Calculated properties

[rev-vdW-DF2] Al(Me-amd)(C2H5) on RhAl(110), mixed Al/Rh termination, Me-amd: N,N'-dimethylacetamidinate: minimum adsorbate–surface Al–Rh distance = 2.44 Å, shortest bond from adsorbate Al to surface Al = 2.97 Å, minimum adsorbate–surface N–Al distance = 2.19 Å, r_max(Al–C), adsorbate-internal bonds = 2.45 Å, r_max(C–C), adsorbate-internal bonds = 1.53 Å, r_max(Al–N), adsorbate-internal bonds = 2.03 Å